Computed values

Task: estimate the r2SCAN meta-GGA result for a silver-on-niobium substitution in NbAl3 (I4/mmm, no. 139).
Answer: net Bader charge of silver -1.11 e, local magnetic moment on Ag 0 μ_B, relaxation volume ΔV_rel 3.0 Å^3 and closest Ag-Al contact 2.71 Å

Q: What does r2SCAN meta-GGA give for Ag_i migration in MoC (P-6m2, no. 187)?
A: The QTAIM charge of Ag in the ground-state configuration is -0.28 e, the magnetic moment of Ag in the lowest-energy state is 0 μ_B, the relaxation volume Ω_rel of the lowest-energy state is 20.1 Å^3, the shortest Ag-C distance in the lowest-energy state is 2.05 Å and the shortest Ag-Mo distance in the lowest-energy state is 2.34 Å.

Task: estimate the r2SCAN meta-GGA result for an extra Ag atom in phosphosilicate glass with one P to eight Si (charge +1, mean over cells) (remark: the glass is a bond-switching model).
Answer: Q_Bader(Ag) at the saddle point of the migration path 0.77 e, total spin moment at the transition state (TS) of the hop 0.0 μ_B, nearest-neighbor distance of Ag at the transition state of migration 2.30 Å and glass strain energy at the top of the migration barrier 0.74 eV